formula	symmetry	functional	remark	E_f [eV per atom]	lab value
In4CN2O	I-42m, tetragonal	DFT-r2SCAN	-	-0.2	-
BaAu2P4	I4/mmm, tetragonal	rMS-RPBEl	-	-0.4	-
HfNbCN	P-6m2, hexagonal	mBEEF	doubtful: it includes the strain energy of another functional's geometry	-1.1	-
SrAg2S2	I41/amd	PET-OMAD-S (machine-learned potential)	-	-0.9	-
Rb2Mg2SbBi	P4mm, tetragonal	optPBE-vdW	-	-0.6	-
PrAgO	P4/nmm	MACE-MPA-0 (machine-learned potential)	-	-2.0	-
Sc2ZrO	Cmmm, orthorhombic	r2SCAN+rVV10	-	-1.6	-
MgYScPt2	I-4m2, tetragonal	AM05	doubtful: it includes the strain energy of another functional's geometry	-0.9	-
Co2Al2PbSi	Imma	r2SCAN+rVV10	-	-0.1	-
Ti6ZnAs2	P-62m, hexagonal	r2SCAN+SOC	-	-0.7	-
Sc2Cu3Zn	P-3m1, trigonal	PET-OMat-S (machine-learned potential)	-	-0.2	-
antiperovskite La3InN	-	DFT-r2SCAN	-	-1.1	-
Ag2ScInBr6	R3, rhombohedral	optPBE-vdW	-	-1.2	-
ordered ZrNbAl0.25Ga0.75	Amm2, orthorhombic	DFT-PBEsol	-	-0.4	-
ordered Ti3Ni2In0.5Ga0.5	I4/mmm, tetragonal	DFT-r2SCAN	-	-0.3	-
Ti6RuTe2	P-62m, hexagonal	WC	doubtful: it includes the strain energy of another functional's geometry	-0.5	-
LaMoN3	Pmc21, orthorhombic	DFT-PBEsol	doubtful: it relaxed to a cell whose proportions differ from the given one's by over 8%	-1.0	-
Pb2TiSe2S2	Fmm2, orthorhombic	DFT-PBEsol	-	-0.7	-
InAl3N3P	P3m1, trigonal	DFT-PBEsol	-	-0.7	-
wurtzite AlAs	P63mc	DFT-PBEsol	-	-0.4	AlAs (F-43m): formation enthalpy -29 kcal/mol, or -0.629 eV/atom
ZrTiSb	P4/nmm, tetragonal	OFR2	doubtful: it includes the strain energy of another functional's geometry	-0.7	-
SnZn3TeSe3	Pm, monoclinic	DFT-r2SCAN	-	-0.6	-
ordered Cs0.25K0.25Rb0.5LiTe	I4mm, tetragonal	DFT-PBEsol	-	-1.1	-
ordered GaBr0.75Cl0.25	Cm, monoclinic	PET-MAD-S 1.6+D3(BJ) (machine-learned potential)	doubtful: it relaxed to a cell whose proportions differ from the given one's by over 8%	-0.8	-
ZnInSn	P4/nmm, tetragonal	rev-vdW-DF2	-	0.1	-
Pb5CdSe6	C2/m, monoclinic	DFT (LDA)	doubtful: it includes the strain energy of another functional's geometry	-0.5	-
L12-ordered NiPt3	-	MACE-MPA-0 (machine-learned potential)	-	-0.1	-
ZrNI	P4/nmm	HSE06+D3(BJ)	-	-1.7	-
In2GeBi2	C2/m, monoclinic	mBEEF	doubtful: it includes the strain energy of another functional's geometry	0.2	-
FeGa2	Fddd, orthorhombic	SOGGA	-	-0.2	-
Rb3AgF4	Immm, orthorhombic	PET-MAD-S 1.6 (machine-learned potential)	-	-2.4	-
HgZn3Se4	P-43m	r2SCAN-L	-	-0.6	-